Simulation summary

Compound, Space group, Method, Result
L10 FeNi, No. 123, DFT (r2SCAN), ε′(633 nm) -4.2; imaginary dielectric function ε_2(633 nm) 32
Cs2AmTe3O12, No. 166, DFT (r2SCAN), electron mass m* in the basal (ab) plane 6.9 m_0; electron effective mass along the c axis 4.3 m_0